First-principles data

[ωB97X-D3(BJ)] gaseous SOF2⁻, doublet, anion of: thionyl fluoride: stockholder (Hirshfeld) charge on S = 0.17 e, stockholder (Hirshfeld) charge on O = -0.36 e, Hirshfeld net atomic charge on each fluorine = -0.41 e, Hirshfeld ρ_s(S) = 0.60, Hirshfeld ρ_s(O) = 0.33, Hirshfeld spin population per F atom = 0.04
[ωB97X-D3(BJ)] gaseous SO3⁻, doublet, anion of: sulfur trioxide: stockholder (Hirshfeld) charge on S = 0.29 e, Hirshfeld net atomic charge on each oxygen = -0.43 e, Hirshfeld ρ_s(S) = 0.46, Hirshfeld spin population per O atom = 0.18
[ωB97X-D3(BJ)] gaseous SF4, name: sulfur tetrafluoride: stockholder (Hirshfeld) charge on S = 0.51 e, min. signed Hirshfeld charge on one F atom = -0.19 e, most positive Hirshfeld charge on a single F atom = -0.06 e
[ωB97X-D3(BJ)] gaseous SCl, name: sulfur monochloride: stockholder (Hirshfeld) charge on S = 0.01 e, stockholder (Hirshfeld) charge on Cl = -0.01 e, Hirshfeld ρ_s(S) = 0.82, Hirshfeld ρ_s(Cl) = 0.18
[ωB97X-D3(BJ)] gaseous SFCl, name: chlorofluorosulfur: stockholder (Hirshfeld) charge on S = 0.15 e, stockholder (Hirshfeld) charge on F = -0.11 e, stockholder (Hirshfeld) charge on Cl = -0.04 e
[ωB97X-D3(BJ)] gaseous SO2Br2, name: dibromodioxosulfur: stockholder (Hirshfeld) charge on S = 0.46 e, Hirshfeld net atomic charge on each oxygen = -0.26 e, Hirshfeld net atomic charge on each bromine = 0.03 e
[ωB97X-D3(BJ)] gaseous SO2F⁻, singlet, anion of: fluorodioxosulfur: stockholder (Hirshfeld) charge on S = 0.20 e, Hirshfeld net atomic charge on each oxygen = -0.45 e, stockholder (Hirshfeld) charge on F = -0.30 e
[ωB97X-D3(BJ)] gaseous SO2Br2⁺, doublet, cation of: dibromodioxosulfur: stockholder (Hirshfeld) charge on S = 0.55 e, Hirshfeld net atomic charge on each oxygen = -0.15 e, Hirshfeld net atomic charge on each bromine = 0.37 e, Hirshfeld ρ_s(S) = 0.01, Hirshfeld spin population per O atom = -0.01, Hirshfeld spin population per Br atom = 0.51